Simulation summary

MoO$_2$Br$_2$* → MoO$_2$Br* + Br* on Mo(321) precovered with 5.4 Al/nm² (slab area 1.11 × 10⁻¹⁴ cm² per cell) was studied in harmonic transition-state theory on r2SCAN+rVV10//rev-vdW-DF2 (remark: the same calculation in rev-vdW-DF2 missed its lab check on clean surfaces' barriers; may be too fast, as any rise to the separated fragments isn't counted), where its log10 of the reactive sticking coefficient at 300 °C equals 0.0.

Within harmonic transition-state theory on optB88-vdW//rev-vdW-DF2, the reaction (CH3)2NNH2* → N(CH3)2* + NH2* on Ru(0001) precovered with 2.9 tmm per nm² (1.02 nm² cell, tmm: trimethylenemethane) (remark: the same calculation in rev-vdW-DF2 missed its lab check on clean surfaces' barriers; any barrier to entering the layer is left out; may be too fast, as any rise to the separated fragments isn't counted) is found to have a log10 γ (reaction probability per gas-phase collision with the surface, no blocking by the layer, 300 °C) of -5.0.